Computed values

* monoclinic ZrO2 (space group #14), Al-Al pair (Al_Zr–Al_Zr), ground-state configuration in each charge state: DFT-HSE06 (remark: not checked against measurements) lowest eigenvalue of the elastic dipole tensor in charge state -2, with the Fermi level at the VBM (positive for lattice expansion) -20.3 eV, middle eigenvalue of the elastic dipole tensor, charge state -2, EF at the valence band maximum (positive for lattice expansion) -7.7 eV, P_max(q = -2, EF = E_VBM), largest eigenvalue of the elastic dipole tensor (positive = expansion) -5.8 eV
* orthorhombic Si2N2O (space group #36), missing Si atom (v_Si), ground-state configuration in each charge state: DFT-HSE06 (remark: a doubtful state; the supercell may bias an open shell's anisotropy; not checked against measurements) lowest eigenvalue of the elastic dipole tensor in charge state +1, with the Fermi level at the VBM (positive for lattice expansion) -26.9 eV, middle eigenvalue of the elastic dipole tensor, charge state +1, EF at the valence band maximum (positive for lattice expansion) -7.9 eV, P_max(q = +1, EF = E_VBM), largest eigenvalue of the elastic dipole tensor (positive = expansion) 9.3 eV